Task: estimate the PBEsol result for TiO$_{2}$ in its rutile form ((100) film at +1% biaxial strain, space group Pnn2) (remark: not checked against measurements).
Answer: energy cost of straining the stress-free cell 6.2 meV per formula unit and in-plane stress (σ$_{xx}$ + σ$_{yy}$)/2 (tensile positive) 2.9 GPa